DFT-PBEsol run on layered perovskite Sr4Ti3O10 (Ruddlesden-Popper type) with Ba occupying 1 of the Sr sites in every 2 formula units, stress-free, space group Amm2, the ideal Ruddlesden-Popper cell's axes a ≤ b (remark: the same calculation in r2SCAN+rVV10 missed its lab check) finished: soft-mode frequency along a = 27 cm-1, soft-mode frequency along b = 27 cm-1, soft-mode frequency along c = 176 cm-1, soft-mode share of the ionic permittivity along a = 0.62, soft-mode share of the ionic permittivity along b = 0.62, soft-mode share of the ionic permittivity along c = 0.26
r2SCAN+rVV10 run on perovskite SrTiO3 with 2 Er for Ti and 1 O vacancy in 8 formula units, lowest arrangement found, stress-free, space group P1, pseudocubic axes a ≤ b ≤ c (remark: this method missed its lab check; the cell is polar, so this may be a frozen ferroelectric's response; omits the quantum motion that keeps real SrTiO3 non-polar) finished: soft-mode frequency along a = 158 cm-1, soft-mode frequency along b = 217 cm-1, soft-mode frequency along c = 171 cm-1, soft-mode share of the ionic permittivity along a = 0.11, soft-mode share of the ionic permittivity along b = 0.17, soft-mode share of the ionic permittivity along c = 0.15
r2SCAN+rVV10 run on perovskite BaTiO3:Ce (1 Ce_Ti per 8 f.u.), relaxed to zero stress, R3m symmetry, referred to the pseudocubic cell with a ≤ b ≤ c (remark: this method missed its lab check; the cell is polar, so this may be a frozen ferroelectric's response) finished: soft-mode frequency along a = 161 cm-1, soft-mode frequency along b = 161 cm-1, soft-mode frequency along c = 161 cm-1, soft-mode share of the ionic permittivity along a = 0.22, soft-mode share of the ionic permittivity along b = 0.22, soft-mode share of the ionic permittivity along c = 0.22
DFT (LDA) run on perovskite BaTiO3:Na,Nb (1 Na_Ba + 1 Nb_Ti per 8 f.u.), one stress-free SQS supercell, R3m symmetry, a_pc ≤ b_pc ≤ c_pc (remark: the same calculation in r2SCAN+rVV10 missed its lab check; the cell is polar, so this may be a frozen ferroelectric's response) finished: soft-mode frequency along a = 87 cm-1, soft-mode frequency along b = 87 cm-1, soft-mode frequency along c = 87 cm-1, soft-mode share of the ionic permittivity along a = 0.11, soft-mode share of the ionic permittivity along b = 0.11, soft-mode share of the ionic permittivity along c = 0.11
r2SCAN+rVV10 run on perovskite BaZrO3 with 4 Hf for Zr in 8 formula units, one quasi-random cell, stress-free, space group P42/mmc, pseudocubic axes a ≤ b ≤ c (remark: this method missed its lab check) finished: soft-mode frequency along a = 111 cm-1, soft-mode frequency along b = 111 cm-1, soft-mode frequency along c = 114 cm-1, soft-mode share of the ionic permittivity along a = 0.28, soft-mode share of the ionic permittivity along b = 0.28, soft-mode share of the ionic permittivity along c = 0.36
DFT-PBEsol run on perovskite SrHfO3:Zn (1 Zn_Sr per 8 f.u.), at zero stress, Pm phase, pseudocubic a ≤ b ≤ c (remark: the same calculation in r2SCAN+rVV10 missed its lab check) finished: soft-mode frequency along a = 90 cm-1, soft-mode frequency along b = 181 cm-1, soft-mode frequency along c = 184 cm-1, soft-mode share of the ionic permittivity along a = 0.10, soft-mode share of the ionic permittivity along b = 0.28, soft-mode share of the ionic permittivity along c = 0.18
DFT-PBEsol run on TiO2 (rutile, 16 f.u.) with Zn-for-Ti substitution (×1) and interstitial Zn (×1), lowest-energy configuration in the search, zero-stress geometry, symmetry Cm, a ≤ b along the parent rutile axes (remark: the same calculation in r2SCAN+rVV10 missed its lab check; the rutile cell can't hold a distortion that may lower it; undoped rutile TiO2 comes out much too soft) finished: soft-mode frequency along a = 117 cm-1, soft-mode frequency along b = 64 cm-1, soft-mode frequency along c = 76 cm-1, soft-mode share of the ionic permittivity along a = 0.20, soft-mode share of the ionic permittivity along b = 0.23, soft-mode share of the ionic permittivity along c = 0.22